Within MEAM (force field), α′-CoFe is found to have an energy relative to the Cmmm phase of -40.33 meV/atom.
MnFe₃ (P4/mmm, no. 123) was studied in DFT (LDA) (remark: doubtful), where its energy relative to the Cmmm phase equals 118.4 meV/atom.